Calculated properties

According to optB88-vdW//r²SCAN+rVV10, the reaction O-[C5H13O2Si]* + MoOCl4 → O-MoOCl3* + [C5H13O2Si]Cl at a full inhibitor layer of trimethoxy(propyl)silane (bound by Si(nPr)(OMe)3 + H* → SiC5H13O2* + CH4O; 2.8 per nm²) on amorphous SiO2 with 4.1 OH per nm² (1.45 nm² cell) (remark: not checked against measurements; one patch of a glass that a learned potential made; the slab has a lower form) has an E_TS − E(separated reactants) of 1.29 eV, a reaction barrier from the adsorbed state of 1.95 eV, an E(adsorbed products) − E(separated reactants) of 0.09 eV and an E(separated products) − E(separated reactants) of 1.11 eV.